Q: What does r²SCAN + Boltzmann transport with a constant mean free path give for CsCl-type LuCd (#221) (DFT-r2SCAN optimised crystal structure) (remark: not checked against measurements)?
A: The Δρ⊥/ρ0 (orbital, averaged over three axes, Bλ = 100 T·nm) is 1.4 %, the Δρ⊥/ρ0 (orbital, averaged over three axes, Bλ = 1000 T·nm) is 24 %, the longitudinal orbital MR ratio [ρ(B) − ρ(0)]/ρ(0) at Bℓ = 100 T nm, three-axis mean is 0.24 % and the longitudinal orbital MR ratio [ρ(B) − ρ(0)]/ρ(0) at Bℓ = 1000 T nm, three-axis mean is 4.4 %.

Q: What does rev-vdW-DF2 give for SiCl₃N(CH₃)₂* → SiCl₂N(CH₃)₂* + Cl* on Co/Si-terminated CoSi₂(110) (remark: not checked against measurements)?
A: The ΔrE for separately adsorbed species is -1.01 eV.

Task: estimate the PBEsol result for rs-GaN with 4.17 cation% Gd (0 GPa, Ga₄₆Gd₂N₄₈ quasirandom supercell, single configuration) (remark: the same calculation in r2SCAN+rVV10 missed its lab check).
Answer: energy difference from the wurtzite phase, E − E_wurtzite 793.0 meV per formula unit

Q: What does PBE0-D3(BJ)//ωB97X-D3(BJ) give for the gas-phase dissociative electron attachment e⁻ + TeMe2 → TeMe + CH3⁻ (remark: not checked against measurements)?
A: The thermodynamic threshold energy at 0 K is 2.27 eV.

Task: estimate the transition-state theory on ωB97M-V//r²SCAN+rVV10 result for the reaction O-H* + HfCp2Cl2 → O-Hf(C5H5)2Cl* + HCl (HfCp2Cl2 = dichlorobis(cyclopentadienyl)hafnium) on SiOCH model surface of methylated a-SiO₂ (2.8 Si-CH₃/nm², 1.4 OH/nm²) (cell footprint 1.45 nm², gas pressure set to 10 Pa) (remark: r2SCAN+rVV10 missed its lab check on sticking probabilities; one patch of a glass that a learned potential made; the slab may have a lower form).
Answer: Arrhenius activation energy of the reaction from the adsorbed state at 250 °C 0.60 eV, log10 of the rate constant from the adsorbed state in s⁻¹ at 250 °C 6.0, decadic logarithm of the reverse reaction rate constant, k in s⁻¹, at 250 °C 7.6 and log10 of the reaction probability at 250 °C -4.0

Q: What does LAK on r²SCAN geometries give for Ge (Fd-3m) with As on 1.85% of the Ge sites (8.1×10²⁰ cm⁻³) (periodic array of neutral dopants, at the undoped r2SCAN lattice, no spin-orbit coupling, conduction band edge taken at L) (remark: the same calculation in HSE06 missed its lab check; the Fermi level is uncertain; the sampled k-points may miss some valleys)?
A: The Fermi level position above the VBM is 1.116 eV and the blue shift of the absorption edge is 0.359 eV.

Q: What does transition-state theory on ωB97M-V//r²SCAN+rVV10 give for HfI4 adsorbed on a full inhibitor layer of (dimethylamino)trimethylsilane (bound by SiMe3(NMe2) + H* → SiC3H9* + C2H7N; 2.5 per nm²) on amorphous HfO2 with 6.7 OH per nm² (1.19 nm² cell) (remark: not checked against measurements; one patch of a glass that a learned potential made; with estimated vibrations)?
A: The activation energy of non-dissociative desorption at 250 °C (Arrhenius) is 1.47 eV, the log10[k_des,mol (s⁻¹)] at 150 °C is 1.3, the log10[k_des,mol (s⁻¹)] at 250 °C is 4.7 and the log10[k_des,mol (s⁻¹)] at 350 °C is 7.0.

Task: estimate the PBEsol on r²SCAN+rVV10 geometries result for perovskite SrHfO₃:Si (1 Si_Hf per 8 f.u.) (R3̄, stress-free, axes apc ≤ bpc ≤ cpc) (remark: not checked against measurements).
Answer: site-averaged aa component of the Si Born effective charge tensor 4.65 e, average Born dynamical charge of Si along b 4.65 e, average dynamical effective charge of silicon in the c direction 4.65 e, site-averaged aa component of the O Born effective charge tensor -2.69 e, average Born dynamical charge of O along b -2.69 e and average dynamical effective charge of oxygen in the c direction -2.69 e

Task: estimate the HSE06 result for the Zn_{Si}-V_{Si} complex in elemental silicon (charge state -2, S = 1, approximately C_3v symmetry).
Answer: total silicon spin population 1.99 electrons and total zinc spin population 0.01 electrons

Task: estimate the LAK ΔSCF on r²SCAN geometries result for an added O atom (bonded to 5 Ti at 2.08 to 2.20 Å; 2.3 Å into the electrode from the electrode's outer plane) at interstitial O (2.3 Å into the electrode from the electrode's outer plane) in a stack of amorphous HfO₂ capacitor with TiN(001) electrodes and 5.2 excess O atoms per nm² (remark: atoms' shifts narrowly missed their lab check; one small model of the interface; the stack has a lower, rebuilt form; includes a wider rearrangement of the stack).
Answer: O 1s binding energy relative to the Fermi level, calibrated to one measured line 530.90 eV

Q: What does rev-vdW-DF2 give for a bilayer of MoSSe (Se-Mo-S from the bottom) on MoSSe (S-Mo-Se from the bottom) midway between AbA BcB and AbA CaC stacking (sites lettered from the bottom, anions in capitals, in an applied vertical field D/ε0, positive upward, atoms held fixed) (remark: not checked against measurements)?
A: The E − E(AbA BcB) at -2 V/nm is 15.53 meV per unit cell, the E − E(AbA BcB) at -1 V/nm is 15.34 meV per unit cell, the E − E(AbA BcB) at -0.4 V/nm is 15.23 meV per unit cell, the E − E(AbA BcB) at 0 V/nm is 15.15 meV per unit cell, the E − E(AbA BcB) at 0.4 V/nm is 15.07 meV per unit cell and the E − E(AbA BcB) at 1 V/nm is 14.94 meV per unit cell.

Task: estimate the HISS result for a substitutional vanadium impurity at the Si site in 4H-carborundum (at the k site of Si, total magnetic moment 1 μ_B for q = 0 and 2 μ_B for q = -1) (remark: such values missed their lab check).
Answer: vertical transition energy for radiative electron capture, initial charge state 0 1.27 eV, E_opt (vertical), electron photoionization to the conduction band from charge -1 2.13 eV, vertical emission energy for radiative capture of a hole by the defect in charge state -1 1.55 eV and vertical hole photoionization energy of the defect in charge state 0 2.42 eV